Calculated properties

- the reaction TiF* → Ti* + F* on Si/Ti-terminated C54-TiSi2(131) (axes a < b < c): harmonic transition-state theory on r²SCAN+rVV10//rev-vdW-DF2 (remark: the same calculation in rev-vdW-DF2 missed its lab check on barriers) log10 of the forward rate coefficient in s⁻¹ at 200 °C -1.5, log10 of the forward rate coefficient in s⁻¹ at 300 °C 1.1, log10 of the forward rate coefficient in s⁻¹ at 400 °C 2.9, 300 °C reverse rate constant per site at unit coverages, log10(k/s⁻¹) 6.5
- InAl7N8 (space group Cm), interstitial P, an ordered alloy: DD-RSH-CAM (remark: a lower state may be missing; this method missed its lab check) (1+/3+) CTL above the VBM 2.50 eV, (1+/3+) CTL below the CBM 2.73 eV, (0/1+) CTL above the VBM 2.60 eV, (0/1+) CTL below the CBM 2.62 eV, (1−/0) CTL above the VBM 3.67 eV, (1−/0) CTL below the CBM 1.56 eV
- vacancy-compensated Er-doped Pca2₁ HfO2, Er on 12.5% of cation sites and vacancies on 3.12% of O sites, fully relaxed Hf28Er4O62 supercell, one special quasi-random structure: hybrid DFT (HSE06) average clamped static dielectric constant 21.6, static relative permittivity ε_r along the long axis a at constant strain 18.7, ε_b at fixed strain (static) 21.9, clamped static relative permittivity along the polar axis c 24.4
- aqueous conversion of [Ga(C2H7NO)(H2O)4]³⁺ (octahedral, singlet, ligand bound by 1 alcohol OH and 1 amine N, protonated at coordinated alcohol O) to [Ga(C2H8NO)(OH)(H2O)4]³⁺ (octahedral, singlet, ligand bound by 1 alcohol OH, protonated at amine N and coordinated alcohol O), balanced by liquid water; ligand, in any protonation state: ethanolamine: r²SCAN-D4/SMD//B3LYP-D4 with no outer waters (remark: not checked against measurements) standard Gibbs energy difference (products − reactants) at 25 °C -1.0 kJ/mol
- Al,F-codoped polar orthorhombic HfO2 (Pca2₁) with Al on 6.25% of cation sites and F on 3.12% of anion sites, zero pressure, single Hf30Al2O62F2 SQS realization, lowest switching path found with all atoms free to move independently, 32 f.u.: HSE06 on r²SCAN+rVV10 geometries (remark: not checked against measurements) polarization switching barrier 58.9 meV per formula unit
- interstitial H in amorphous In-Ga-O with an In/Ga atomic ratio of 2/1, mean over sites, Fermi level at the conduction band minimum, against ½H2: hybrid DFT (HSE06) (remark: a learned potential made the glass; not checked against measurements) formation energy at charge +1 -0.96 eV, formation energy in charge state -1 (hydride configurations only for charge -1) 1.35 eV
- aqueous cleavage of the Si-O bond of Si(OH)2-O in the ring Si(OH)2O(SiH2O)3 (a cluster model of SiO2) by acid hydrolysis with H3O⁺, 1 M etchant, 3 more waters treated explicitly, associative channel: r²SCAN-D4/SMD//B3LYP-D4 (remark: this method missed its lab check; in ωB97M-V/SMD it lies below a neighboring minimum, so is no barrier from that side; probably too high, as the hydronium must stay beside the bond) ΔG‡(TS1) vs. separated reactants (Si–O formation, 25 °C) 80.6 kJ/mol, ΔG of TS2 vs. separated reactants (H transfer, 25 °C) 83.4 kJ/mol
- amorphous SiO2 with 4.1×10¹⁴ OH/cm², B2H6 adsorbed, surface cell area 1.45 nm²: r²SCAN+rVV10 (remark: one patch of a glass that a learned potential made; the slab has a lower form) Δμ per cell on adsorption (positive for positive end outward) 0.05 e Å, ΔZPE for adsorption 0.03 eV, adsorption entropy from harmonic vibrational frequencies at 250 °C and 1 bar -117 J/(mol K)
- 4H-SiC, fluorine–vacancy defect pair (F_{C}–V_{Si}), 4H polytype, charge +1, spin 1, on the hexagonal site of Si and the quasi-cubic site of C, about Cs symmetry, nucleus: Si with 4 C at 1.83 to 1.91 Å, 1.83 Å from the atom with the most spin, mean of 2 alike, the higher in isotropic coupling's size of 2 such: hybrid DFT (HSE06) (remark: the isotropic part lacks core polarization) smallest-magnitude principal value of the ²⁹Si hyperfine tensor 12.7 MHz, ²⁹Si A-tensor principal component of second-largest magnitude 12.9 MHz, largest-magnitude principal component of A(²⁹Si) 13.1 MHz
- Al3Ti (space group I4/mmm), free-standing 0.69 nm thick (112) film, D022 structure, 3 atomic layers, 300 K, current along [11-1]: DFT (r2SCAN) (remark: not checked against measurements; magnetic here, unlike the bulk, perhaps spuriously; functionals differ widely on its moments) ballistic conductance normalised to width 3.37 G₀/nm, conductance per unit cross-section in the ballistic limit 0.381 ×10¹⁵ S/m², ballistic conductance per unit area relative to bulk 0.738, bulk-normalized conductivity (CRTA, same τ as bulk) 0.512, percentage of ballistic conductance carried by majority-spin electrons 54 %
- gas-phase reaction Y(SiMe3)3 → Y(SiMe3)2 + SiMe3: ωB97M(2)//PBE0-D3(BJ) (remark: not checked against measurements) reaction enthalpy for bond cleavage at 298 K 221.4 kJ/mol
- GaN (space group P63mc), ordered alloy with Al on 1 of 8 Ga sites, wurtzite structure, neutral Ga7AlN8 cell of symmetry P3m1, in shear on (10-10) along [-12-10], other stresses relaxed: DFT (r2SCAN) relative change in shear-plane spacing at 21% shear strain 2.5 %, relative change in shear-plane spacing at 24.5% shear strain 3.1 %, relative change in shear-plane spacing at 28% shear strain 3.6 %, relative change in shear-plane spacing at 31.5% shear strain 4.1 %